{"compound": "monoclinic HfO2", "space_group": "P21/c", "system": "Ta on Hf's site, charge +1", "method": "r²SCAN", "shortest Ta–O interatomic distance [Å]": 1.95, "Ta–O stretching force constant for the nearest O atom [eV/Å²]": 11.2, "separation of tantalum from its 2nd nearest neighbouring oxygen atom [Å]": 1.97, "Ta–O stretching force constant for the 2nd nearest O atom [eV/Å²]": 8.5, "Ta–O distance (3rd nearest O atom) [Å]": 2.06, "Ta–O stretching force constant for the 3rd nearest O atom [eV/Å²]": 5.3}
{"compound": "ZnInGaO4 (indium gallium zinc oxide)", "space_group": "R3m", "system": "Ta_Zn, ordered structure, +3 charge state", "method": "r²SCAN", "distance between Ta and its 3 nearest O neighbours [Å]": 1.88, "spring constant along the Ta–O axis for each of the 3 nearest O atoms [eV/Å²]": 23.6, "4th shortest Ta–O interatomic distance [Å]": 1.89, "k_stretch(Ta–O) for the 4th nearest O [eV/Å²]": 20.9, "5th shortest Ta–O interatomic distance [Å]": 2.32, "k_stretch(Ta–O) for the 5th nearest O [eV/Å²]": -0.2}
{"compound": "rutile stannic oxide", "system": "Ta_Sn, q = +1", "method": "r²SCAN", "distance between Ta and its 4 nearest O neighbours [Å]": 2.00, "spring constant along the Ta–O axis for each of the 4 nearest O atoms [eV/Å²]": 7.6, "distance from Ta to each of its 5th through 6th closest O neighbors [Å]": 2.01, "radial spring constant between tantalum and the 5th to 6th closest oxygen atoms [eV/Å²]": 6.3}
{"compound": "alpha-gallia", "space_group": "R-3c", "system": "Ta_Ga, q = +2", "method": "HSE", "distance between Ta and its 3 nearest O neighbours [Å]": 1.91, "spring constant along the Ta–O axis for each of the 3 nearest O atoms [eV/Å²]": 16.1, "distance from Ta to each of its 4th through 6th closest O neighbors [Å]": 2.06, "radial spring constant between tantalum and the 4th to 6th closest oxygen atoms [eV/Å²]": 5.2}